formula & symmetry & system & functional & calculated bandgap energy [eV] & experiment \\
\hline
C40 VSi2 & P6222, #180 & shear strain of +0.75% between the [11-20] and [1-100] directions & LDA (VWN) & 0.0 & unstrained VSi2 (P6222): band gap = 0 eV (a metal, no gap) \\